Calculated properties

* tetragonal V<sub>3</sub>Mn<sub>2</sub>Al (P4mm): r²SCAN ε<sub>2</sub> at 0.5 eV excluding the intraband (Drude) term 45, ε<sub>2</sub> at 0.75 eV excluding the intraband (Drude) term 42, ε<sub>2</sub> at 1 eV excluding the intraband (Drude) term 29, ε<sub>2</sub> at 1.25 eV excluding the intraband (Drude) term 26, ε<sub>2</sub> at 1.5 eV excluding the intraband (Drude) term 27, ε<sub>2</sub> at 2 eV excluding the intraband (Drude) term 23
* SrCoO3 (R-3m): r²SCAN+U absorption cross section per particle volume (C<sub>abs</sub>/V) for a small sphere immersed in water, 400 to 700 nm 46 μm²/μm³, absorption cross section per particle volume (C<sub>abs</sub>/V) for a small sphere immersed in water, 700 to 1350 nm 8.9 μm²/μm³
* RbLuGeSe3 (P21/m): r²SCAN+rVV10 mean Bader charge on rubidium atoms 0.81 e, mean Bader charge on lutetium atoms 1.91 e, mean Bader charge on germanium atoms 0.57 e, mean Bader charge on selenium atoms -1.10 e
* Er5Pt2Bi (I4/mcm): r²SCAN G 24.6 GPa, E 66.1 GPa, Poisson ratio (ν) 0.35, volumetric mass density 11.8 g/cm3, K 71.2 GPa, Ranganathan–Ostoja-Starzewski anisotropy index 1.8